When S at the Ir/TaN coincidence phase boundary, (111) plane of Ir against the Ta-terminated (0001) plane of WC-type TaN (interfacial solute density of one atom per 1.02 nm², 16:13 surface cells in coincidence at 13.9°, TaN side strained by 2.7% and 2.7%) is calculated with RPBE (remark: not checked against measurements; an idealized interface, with no sites tried inside the TaN), the segregation energy from a substitutional site in bulk Ir (negative if bound) (most stable site) is -0.97 eV.

When a bilayer of α-In2Se3-type Ga2S3 (fourfold side down) on α-In2Se3-type Ga2S3 (fourfold side up) sliding from AcBbA BcCaB to AcBbA CaAbC stacking (bottom-up stacking notation, uppercase anions) is calculated with rev-vdW-DF2 (remark: not checked against measurements; sensitive to the choice of valence shells), the interlayer binding energy is 15.92 meV/Å² and the peak interlayer shear stress is 298 MPa.

When Y-doped wurtzite Al0.75Sc0.25N with Y on 16.7% of cation sites ((0001) film, equibiaxial strain 0%, one SQS realization, cell contents Al28Sc12Y8N48) is calculated with r²SCAN+rVV10, the effective coordination number of Al is 3.9, the mean bond length of Al is 1.917 Å, the effective coordination number of Y is 4.1, the mean bond length of Y is 2.218 Å, the effective coordination number of Sc is 4.0 and the mean bond length of Sc is 2.096 Å.

When cyclopentadienyl adsorbates on the Al/Rh-terminated RhAl(110) surface (periodic surface cell of 1.77 square nanometres) is calculated with rev-vdW-DF2, the work function (0.6 per nm²) is 4.60 eV, the mean Bader charge per adsorbate (0.6 per nm²) is -0.66 e, the work function (1.1 per nm²) is 4.25 eV, the mean Bader charge per adsorbate (1.1 per nm²) is -0.70 e, the work function (1.7 per nm²) is 4.10 eV and the mean Bader charge per adsorbate (1.7 per nm²) is -0.64 e.

When an unsupported ultrathin film of rutile-phase SnO2 (P42/mnm) consisting of 5 cation planes parallel to (100) (clean surface) is calculated with r²SCAN+rVV10 (remark: not checked against measurements), the mean cation Bader charge in cation layer 1 (counted from the surface, mean of both faces) is 2.45 e, the mean cation Bader charge in cation layer 2 (counted from the surface, mean of both faces) is 2.59 e and the mean cation Bader charge in cation layer 3 (counted from the surface, mean of both faces) is 2.60 e.

When the recoil ejection of F from the surface of Si0.5Ge0.5(100)-(2×1), with one H on each dimer atom, then modified (H replaced by F: 3.3 per nm²) (fluorine at the very top of the slab, attached through 1 F–Si bond, recoiling perpendicularly outward, 0 K, 1.22 nm² cell) is calculated with r²SCAN molecular dynamics (remark: not checked against measurements), the outward kinetic energy left to the F once it has escaped (estimated after a recoil of 6.813 eV) is 0.17 eV and the outward kinetic energy left to the F once it has escaped (estimated after a recoil of 8.475 eV) is 2.11 eV.

We ran RPBE//r²SCAN+rVV10 on (diisopropylamino)silane adsorbed on Mo(110) (clean surface) (1.12 nm² periodic slab model) (remark: not checked against measurements) and found that its molecular adsorption energy (negative if bound) is -1.78 eV.

When SrAu2Sn2 (P4/nmm) (at the r2SCAN equilibrium geometry) is calculated with r²SCAN with spin–orbit coupling + Boltzmann transport with a constant relaxation time (remark: the same calculation in r2SCAN missed its lab check on Hall coefficients for a constant mean free path), the ordinary weak-field Hall coefficient at 295 K (negative if electron-like) (field along a) is 4.87 ×10⁻¹⁰ m³/C, the ordinary weak-field Hall coefficient at 295 K (negative if electron-like) (field along c) is -1.92 ×10⁻¹⁰ m³/C and the ordinary weak-field Hall coefficient at 295 K (negative if electron-like) (averaged over directions) is 2.60 ×10⁻¹⁰ m³/C.

We ran r²SCAN+rVV10 on a freestanding (101)-oriented Hf0.5Zr0.5O2 thin film 8 cation layers thick, cut from the ferroelectric orthorhombic Pca2_1 phase (alternating hafnium and zirconium planes, polar direction c, 1 by 2 cell of area 74 Å² in which the positive face gains 1 OH⁻ and the negative face gains 1 H⁺) (remark: not checked against measurements; sensitive to the arrangement of H) and found that its vacuum level at the polarization's positive face minus that at its negative face is -0.70 eV and its change in ionisation energy from the bare film (from the bulk band edge, mean of both faces) is -0.13 eV.

When In-doped wurtzite AlN with In on 16.7% of cation sites ((0001) film, equibiaxial strain +3%, one SQS realization, cell contents Al40In8N48) is calculated with DFT-LDA (remark: not checked against measurements), the lattice constant a is 3.248 Å and the lattice constant c is 4.972 Å.

We ran r²SCAN+rVV10 on the reaction O-H* + HfCp2Me2 → O-Hf(C5H5)Me2* + CpH (HfCp2Me2 = bis(cyclopentadienyl)dimethylhafnium) on O-terminated TiN(111) with 1 ML O on the sites of the next N layer and H on 1/3 of the O atoms (0.93 nm² periodic slab model) (remark: not checked against measurements) and found that its reaction energy (from the separated reactants to the adsorbed products) is -1.39 eV, its reaction energy (from the separated reactants to the separated products) is -0.73 eV and its desorption energy of the gaseous product is 0.65 eV.

We ran PBE0-D3(BJ)//ωB97X-D3(BJ) on the gas-phase dissociation Ni(CO)3(thf) → Ni(CO)2(thf) + CO (thf: tetrahydrofuran) (remark: not checked against measurements) and found that its bond dissociation energy at 0 K is 1.10 eV.

When slip by [001] on (110) in CuBe (Pm-3m) is calculated with r²SCAN, the slip vector length is 2.673 Å.

When the Mg_Si defect in beta-Si3N4 (charge 0, spin 1, about Cs symmetry, nucleus: Mg with 4 N at 1.91 to 2.02 Å, part of the defect, 1.98 Å from the atom with the most spin) is calculated with r²SCAN on HSE06 geometries (remark: the sign means little, as η is near 1), the quadrupole coupling eQVzz/h of ²⁵Mg is -10.0 MHz.

We ran RPBE on the P_Co defect in CoSi (P213) (remark: not checked against measurements; may not be converged with the cell's size) and found that its formation energy relative to that of P's most stable site (extreme Co-rich limit, where a native defect costs no energy) is 5.25 eV, its formation energy relative to that of P's most stable site (extreme Si-rich limit, where a native defect costs no energy) is 1.80 eV and its formation energy relative to that of P's most stable site (chemical potentials midway between their two extremes) is 3.53 eV.

We ran ωB97M-V//ωB97X-D3(BJ) on the gas-phase reaction e + CH2(SiCl3)2 → SiCl3CH2⁺ + SiCl3⁻ + e (ion-pair formation, rearranged cation) (parent molecule: bis(trichlorosilyl)methane) (remark: not checked against measurements) and found that its thermochemical threshold energy at 0 K is 9.55 eV.